DFT results

Calculations on Na6Se7Sn2 (C2/c, no. 15) with r2SCAN+rVV10 yield an average partial charge on sodium by Bader partitioning of 0.86 e, an average partial charge on tin by Bader partitioning of 1.27 e and an average partial charge on selenium by Bader partitioning of -1.10 e.

With r2SCAN, we obtain for COSc4 (Imma, no. 74) a λ at the reflectance dip of 460 nm and a reflectivity at the bottom of the spectral dip of 28 %.

With r2SCAN, we obtain for La6CO5 (C2/m) a 44 component of the elastic stiffness tensor in Voigt notation of 75.2 GPa, a 55 component of the elastic stiffness tensor in Voigt notation of 75.6 GPa, a 66 component of the elastic stiffness tensor in Voigt notation of 63.6 GPa, a 15 component of the elastic stiffness tensor in Voigt notation of -15.8 GPa, a 25 component of the elastic stiffness tensor in Voigt notation of 15.6 GPa and a 35 component of the elastic stiffness tensor in Voigt notation of -0.4 GPa.

Calculations on CsBSe3 (Cc) with r2SCAN+rVV10 yield a VB1–VB2 splitting of 0.08 eV.

Calculations on Nb14WRh (Cmmm) with r2SCAN yield a V_zz(W) of 21.6 ×10²¹ V/m², an asymmetry parameter of the electric field gradient at W of 0.28, a V_zz(Rh) of -2.66 ×10²¹ V/m² and an asymmetry parameter of the electric field gradient at Rh of 0.54.

Calculations on MgRu2Al3 (P4/mmm) with r2SCAN yield a real dielectric function ε_1(633 nm) of 9.5 and an optical dielectric constant (imaginary part, 633 nm) of 19.

Calculations on Al3CTa3 (Fd-3m, no. 227) with r2SCAN yield a DOS(E_F) (with SOC) of 0.38 per eV per atom and an E_coh with spin-orbit coupling of 6.31 eV atom⁻¹.

With r2SCAN, we obtain for Ca10FSn6 (I-42m, no. 121) an interband ε_2 at 0.5 eV of 9.0, an interband ε_2 at 0.75 eV of 5.7, an interband ε_2 at 1 eV of 3.9, an interband ε_2 at 1.25 eV of 5.5, an interband ε_2 at 1.5 eV of 8.3 and an interband ε_2 at 2 eV of 22.

Calculations on CaLa2Zn (P4/mmm) with r2SCAN yield an interband ε_2 at 3 eV of 6.4 and an interband ε_2 at 5 eV of 5.0.

With r2SCAN, we obtain for SrLa2SnO6 (R-3) a hole eff. mass (ab plane) of 1.1 m_e and a m_h* along c of 2.6 m_e.

With r2SCAN+rVV10, we obtain for BaK8Se6 (I-42m, no. 121) a λ at the reflectance dip of 560 nm and a reflectivity at the bottom of the spectral dip of 9 %.

Calculations on Cu5NiZn6 (Immm, no. 71) with r2SCAN yield a Ni-3d N(E_F) per eV per Ni atom of 0.54, a Cu-3d N(E_F) per eV per Cu atom of 0.071 and a Zn-3d N(E_F) per eV per Zn atom of 0.008.

With r2SCAN, we obtain for MgZrZn2 (P4/mmm) an average Bader volume per Mg atom of 6.3 Å³, an average Bader volume per Zr atom of 16.9 Å³ and an average Bader volume per Zn atom of 23.8 Å³.

Calculations on Ba2MgNbO6 (Fm-3m, no. 225) with r2SCAN yield an optical reflectivity R at 450 nm of 11 %, an optical reflectivity R at 550 nm of 9 %, an optical reflectivity R at 633 nm of 7 % and an optical reflectivity R at 650 nm of 6 %.

With r2SCAN+rVV10, we obtain for Cd2CsKP2 (P-3m1, no. 164) a m_e* of 0.10 m_e.

Calculations on CaY4Bi5 (Immm) with r2SCAN+rVV10 yield a real dielectric function ε_1(633 nm) of 5.1 and an optical dielectric constant (imaginary part, 633 nm) of 8.8.

Calculations on CsI8Pb2V (P-1, no. 2) with r2SCAN+U+rVV10 yield a volume per atom of 41.3 Å^3/atom.

Calculations on Sc2CBi (P63/mmc) with r2SCAN yield an average interband ε₂ between 800 and 2500 nm of 27.

Calculations on Ba3O4Sr (Pm-3m, no. 221) with r2SCAN shifted to the HSE06 gap yield a n(0) of 1.90, an ε_∞ of 3.61, a refractive index at a wavelength of 589 nm of 1.94, an Abbe's number of 29, a direct absorption edge (α = 1 μm⁻¹) of 3.73 eV and a calculated excess of the optical onset over the energy gap of 0.26 eV.

With r2SCAN, we obtain for YbAgAuSi2 (I-4m2) a ρλ product along the least favorable axis of 16.5 ×10⁻¹⁶ Ω m².

Calculations on CuO6SbSc2 (R3, no. 146) with r2SCAN yield a rigidity modulus of 53.8 GPa, an elastic modulus of 143 GPa, a lateral contraction ratio ν of 0.33, a theoretical density of 5.15 g/cm³, an inverse volume compressibility of 137 GPa and a universal anisotropy of 0.29.

With r2SCAN+rVV10, we obtain for C8H5ClN4 (P-1) a m_h* at 16° from [110] of 0.80 m_e and a hole effective mass at 29° from the a axis of 14 m_e.

Calculations on Ho(C2O4)F·4H2O (C2/c) with HSE06 (remark: 4f levels left out) yield a calculated E_gap of 5.70 eV.

Calculations on CuGa2Y (R-3m, no. 166) with r2SCAN yield a CIELAB lightness L* of 70, a CIELAB red-green coordinate a* of 3, a b* of 2 and a C* (CIELAB color) of 4.

Calculations on CoO5PdSr2 (Cmc21, no. 36) with HSE06 yield a largest sphere-integrated Co moment magnitude of 2.42 μ_B.

Calculations on TiPd2Au3 (P21/m) with r2SCAN yield an interband ε_2 at 0.5 eV of 63, an interband ε_2 at 0.75 eV of 52, an interband ε_2 at 1 eV of 40, an interband ε_2 at 1.25 eV of 31, an interband ε_2 at 1.5 eV of 28 and an interband ε_2 at 2 eV of 36.

With r2SCAN+rVV10, we obtain for C12H11Br2CuN3 (P21, no. 4) a number of electrons in occupied 1s states per H atom of 0.7, an occupied H 1s band center relative to the valence band maximum of -6.45 eV, a number of electrons in occupied 4p states per Br atom of 5.3 and an occupied Br 4p band center relative to the valence band maximum of -2.39 eV.

With r2SCAN+rVV10, we obtain for C13H12Br2N4OPb (P-1, no. 2) a density of states effective mass of holes of 6.4 m_e, a N_v at 300 K of 4e+20 cm^-3 and a VB1–VB2 splitting of 0.00 eV.

Calculations on BaBrKSe (P4/mmm, no. 123) with r2SCAN+rVV10 shifted to the HSE06 gap yield a n(0) of 1.93, an ε_∞ of 3.72, a refractive index at a wavelength of 589 nm of 2.01, a birefringence in the long-wavelength limit of 0.102, a birefringence (λ = 589 nm) of 0.135 and an Abbe's number of 15.

Calculations on Li(XeF2)3(AsF6) (P21) with r2SCAN+rVV10 yield a number of electrons in occupied 4s states per As atom of 0.6, an occupied As 4s band center relative to the valence band maximum of -8.82 eV, a number of electrons in occupied 4p states per As atom of 0.9, an occupied As 4p band center relative to the valence band maximum of -5.01 eV, a number of electrons in occupied 5p states per Xe atom of 4.6 and an occupied Xe 5p band center relative to the valence band maximum of -1.91 eV.

Calculations on HfSc (P-6m2, no. 187) with r2SCAN yield a DOS(E_F) (with SOC) of 1.18 per eV per atom and an E_coh with spin-orbit coupling of 4.99 eV atom⁻¹.

With r2SCAN, we obtain for O7Ti2Y2 (C2/m, no. 12) an effective hole mass along a direction tilted 23° from the normal to the b–c plane of 1.2 m_e, a hole effective mass along the b axis of 4.0 m_e and a hole effective mass m_h* at 23° from [001] of 4.3 m_e.